r2SCAN+rVV10 run on alpha-cristobalite SiO2 (101) surface carrying 4.9 × 10¹⁴ single silanols/cm², band of the bend of CH bonded to two C and Ir (mixed with the C-C stretch of CH bonded to two C and Ir; scissor of CH2 bonded to two C; the highest in wavenumber of 8 such; one mode per cell) at the reacting site after the step O-H* + Ir(EtCp)(cod) → O-Ir(cod)* + EtCpH (cod = 1,5-cyclooctadiene), 1.6 nm² cell (remark: not checked against measurements; the product may have lower forms) finished: per-cell infrared absorption intensity for light polarized normal to the surface = 0.0 km/mol
r2SCAN run on clean (-111) surface of monoclinic HfO2, recoil ejection of O from the surface, kick along the outward normal to the O atom, which has 4 O-Hf bonds to the surface and lies 1.94 Å below the highest atom, 1.31 nm² cell at 0 K finished: average O-Hf bond length to the surface before the kick = 2.17 Å, Bader charge on the kicked O atom before the kick = -1.34 e, average QTAIM charge of the Hf atoms directly bonded to it before the impulse = 2.61 e
r2SCAN+rVV10 run on H-covered buckled-dimer Si0.5Ge0.5(100)-p(2×2) (4.9 H per nm², starting from the bare surface), 1.23 nm² cell (remark: from a provisional projection; one random arrangement of the alloy) finished: ICOHP_avg of unbroken back bonds to Ge and Si (pre-modification, surface Si that bonds to 1 added H) = -5.57 eV, post-modification mean ICOHP of intact back-bonds to Ge and Si at surface Si sites with 1 added H = -5.31 eV
optB88-vdW on rev-vdW-DF2 geometries run on bare rutile SnO2(110), ordered monolayer of the alcohol C8H18O (R-OH → RO* + H*, R = octyl, H* on a surface anion), 2.33 molecules per nm², 1 per cell (remark: this kind of calculation missed its lab check; sensitive to the slab's thickness; such changes were mostly too negative) finished: ΔWF upon coating (vacuum-level offset, band bending not included) = -1.24 eV